{"compound": "Si(100)-(2×1):H with H–Si–Si–H dimers", "system": "O atom (in CO2; bonded to C) of reacted CO2 (inserted into a surface Si-Si bond), θ = 0.85 nm⁻²", "method": "r²SCAN ΔSCF on r²SCAN+rVV10 geometries", "remark": "not checked against measurements; other products may be lower", "initial-state component of the O 1s binding energy shift with respect to O bound to C in gaseous CO2 [eV]": -2.33}
{"compound": "amorphous SiO2 with a surface Si-CH3 density of 4.1 nm⁻²", "system": "O atom (in O4Ru; bonded to Ru, and to C of the surface) of reacted RuO4 (turned into CH3O4Ru (with CH3 from the slab, on Si)), θ = 0.69 nm⁻²", "method": "r²SCAN ΔSCF on r²SCAN+rVV10 geometries", "remark": "not checked against measurements; one small patch, and a learned potential made the glass; other products may be lower", "initial-state component of the O 1s binding energy shift with respect to O bound to Ru in gaseous RuO4 [eV]": -1.34}